{"compound": "Si", "space_group": "Fd-3m", "system": "(110) surface, 19.2 Å slab, with a stepped cut in a cell of 7.69 × 10.88 Å, on one of the slab's two faces, for the Si atom 0.43 Å below the outermost atom", "method": "r2SCAN meta-GGA", "Bader charge [e]": -0.25, "shortest Si-Si interatomic distance [Å]": 2.293}